Calculated properties

| compound | case | method | result |
|---|---|---|---|
| intermediate in the aqueous oxidation of the Si-Ge bond of Si(GeH3)(OH)2-GeH3 (a cluster model of SiGe) by peracetic acid with HF | 3 further explicit waters, etchant at 1 mol/L, its parts already together, multistep oxidation; at this point: adduct | B3LYP-D4/C-PCM | d(Si–Ge) for the bond to the leaving group 2.407 Å |
| first intermediate in the aqueous cleavage of the Si-Ge bond of Si(OSiH3)2(GeH3)-GeH3 (a cluster model of SiGe under its native oxide) by F⁻ | 3 further explicit waters, etchant at 1 mol/L, associative path; at this point: adduct | B3LYP-D4/C-PCM | d(Si–Ge) for the bond to the leaving group 2.407 Å; Si–F distance to the incoming group 1.826 Å; new bond–leaving group bond angle 88 degrees |